H2 adsorbed on Mo(321) precovered with 10.8 F per nm², 1.11 nm² cell by rev-vdW-DF2 (remark: this method missed its lab check on clean surfaces; it may split as it lands; it binds differently on the clean surface) → change in adsorption energy from the clean surface (positive if weaker) 0.37 eV
Cu2Cd Laves phase (P63/mmc) by DFT (r2SCAN) (remark: not checked against measurements) → share of the Fermi surface area (open sheets) 46 %, share of the Fermi surface area (closed electron pockets) 51 %, share of the Fermi surface area (closed hole pockets) 2 %
amorphous mixed oxide of indium, gallium and zinc in the atomic proportions 1:3:2, Ga atom (bonded to 4 O at 1.80 to 1.85 Å), defect-free, quenched sample 2 by HSE06 on r²SCAN geometries (remark: such values missed their lab check; a learned potential made the glass) → quadrupole coupling C_Q of ⁷¹Ga -13.9 MHz
wurtzite ZnO (P63mc), Si on Zn's site next to a vacancy of Zn, charge +1, spin 1/2, about C1 symmetry, nucleus: O with 4 Zn at 1.96 to 1.99 Å, 3.01 Å from the atom with the most spin by DD-PBE0 on HSE06 geometries → isotropic ¹⁷O hyperfine coupling a -4.21 MHz, axial ¹⁷O hyperfine coupling b (A∥ = a + 2b) -6.11 MHz, quadrupole coupling eQVzz/h of ¹⁷O -0.61 MHz, net spin on the atom (in its Voronoi cell) 0.033 electrons
Sc-doped rocksalt GaN with 41.7% of the cation sites substituted, stress-free, one quasi-random Ga28Sc20N48 cell by DFT (LDA) (remark: the same calculation in HSE06 missed its lab check) → calculated band gap (counting any defect levels) 1.48 eV
amorphous mixed oxide of indium, gallium and zinc in the atomic proportions 2:1:2, O atom (bonded to 1 In, 1 Ga and 2 Zn; 3.20 Å from the defect) at interstitial H (charge +1; as a hydroxyl; nearest metals Zn at 2.5 Å, Zn at 2.6 Å, In at 2.8 Å, Zn at 2.9 Å and Zn at 3.0 Å) by LAK on r²SCAN geometries (remark: such values missed their lab check; a learned potential made the glass) → quadrupole coupling C_Q of ¹⁷O 1.44 MHz
single Mo_Rh defect on a site 4.5 Å under the stepped (211) surface of Rh by BEEF-vdW on rescaled rev-vdW-DF2 geometries (remark: the same calculation in rev-vdW-DF2 missed its lab check on pure metals) → substitution energy (Mo taken from solid Mo, Rh returned to solid Rh) -0.80 eV
MgO (Fm-3m), B on Mg's site next to B on Mg's site, in its lowest form at each charge by hybrid DFT (HSE06) (remark: the supercell may bias an open shell's anisotropy; not checked against measurements) → slope of the formation energy with tensile biaxial strain in the (001) plane (charge -1, Fermi level at the valence band top, minimum over orientations) -258 meV/%, slope of the formation energy with tensile biaxial strain in the (001) plane (charge -1, Fermi level at the valence band top, maximum over orientations) 54 meV/%, slope of the formation energy with tensile strain under uniaxial stress along [110] (charge -1, Fermi level at the valence band top, minimum over orientations) -124 meV/%, slope of the formation energy with tensile strain under uniaxial stress along [110] (charge -1, Fermi level at the valence band top, maximum over orientations) 116 meV/%
amorphous phase of InGaZnO4 (270 K/ps quench), O atom (bonded to 1 In, 2 Ga and 1 Zn; 3.58 Å from the defect) at interstitial H (charge +1; as a hydroxyl; nearest metals Ga at 2.3 Å, Ga at 2.5 Å, In at 3.2 Å, Ga at 3.4 Å and In at 3.5 Å) by HSE06 on r²SCAN geometries (remark: such values missed their lab check; a learned potential made the glass; includes a lasting rearrangement of the glass) → quadrupole coupling C_Q of ¹⁷O -1.49 MHz
reaction Ti(CH3CH(CH3)O)4* → Ti(CH3CH(CH3)O)3(CH3C(CH3)O)* + H* on Al-terminated Al3Ti(110) precovered with 5.9 CH3 per nm², 1.87 nm² cell by r²SCAN+rVV10//rev-vdW-DF2 (remark: the same calculation in rev-vdW-DF2 missed its lab check on clean surfaces' barriers; the barrier may be too low, as DFT didn't follow the whole path) → energy of the transition state relative to the gas-phase reactant 0.51 eV
zincblende Si0.5Ge0.5, nitrogen on the silicon site, an ordered alloy, in its lowest form at each charge by DFT (r2SCAN) (remark: the same atoms are lower as another defect; not checked against measurements) → relaxation volume (charge -1, Fermi level at the valence band top) -17.0 Å³, relaxation volume (charge -1, Fermi level at the conduction band bottom) -14.2 Å³, slope of the formation energy with tensile biaxial strain in the (001) plane (charge -1, Fermi level at the valence band top) 116 meV/%, slope of the formation energy with tensile strain under uniaxial stress along [110] (charge -1, Fermi level at the valence band top, minimum over orientations) -10 meV/%, slope of the formation energy with tensile strain under uniaxial stress along [110] (charge -1, Fermi level at the valence band top, maximum over orientations) 123 meV/%
H2O on an unpassivated rutile GeO2(110) surface, coverage 0.93 per nm², intact by HSE06-D3//r²SCAN+rVV10 (remark: depends on the slab's thickness) → adsorption energy (negative if bound) -1.34 eV
peroxide-type STH defect (q = +2) in a-InGaZnO (In/Ga/Zn = 1/3/6), on atoms within a few Å of an O site at the top of the valence band, originally bonded to Ga at 1.87 Å, Zn at 1.94 Å, Zn at 1.95 Å, Zn at 2.24 Å, Fermi level at the conduction band minimum, against the perfect film by DD-PBE0 (remark: a learned potential made the glass; not checked against measurements, and a related check on crystals missed; one site in one model) → formation energy (charge +2) 4.69 eV
the gas-phase reaction V(OtBu)4 → V(OH)(OtBu)3 + Me2C=CH2 by transition-state theory on ωB97M(2)//ωB97M-V (remark: not checked against measurements) → log10 of the high-pressure rate constant in s⁻¹ (200 °C) -10.6, log10 of the high-pressure rate constant in s⁻¹ (300 °C) -6.2, log10 of the high-pressure rate constant in s⁻¹ (400 °C) -3.1
reaction COH* → OH* + C* on Mo/Si-terminated tetragonal MoSi2(110) by harmonic transition-state theory on RPBE//rev-vdW-DF2 → log10 of the forward rate constant in s⁻¹ (200 °C) 2.0, log10 of the forward rate constant in s⁻¹ (300 °C) 3.8, log10 of the forward rate constant in s⁻¹ (400 °C) 5.2, log10 of the backward rate constant in s⁻¹ (300 °C, per site at unit coverages) -0.3
reaction WClBr2(g) + e⁻ → WBr2⁺(g) + Cl(g) + 2e⁻ by ωB97M-V//ωB97X-D3(BJ) (remark: not checked against measurements) → thermochemical threshold energy at 0 K 12.37 eV